At the DFT (r2SCAN) level, Ge2O8SiTi [Pmmn, no. 59] shows a harmonic average of the effective mass of holes over crystal directions of 1.467 m_e.

According to DFT (PBEsol), InAlS3 [R3c] has a harmonic average of the effective mass of holes over crystal directions of 0.652 m_e, a Voigt–Reuss–Hill shear modulus of 39.37 GPa, an isotropic Young's modulus in the Voigt–Reuss–Hill (VRH) scheme of 102.8 GPa, a c11 of 154.0 GPa, a c12 of 72.56 GPa and a c13 of 52.02 GPa.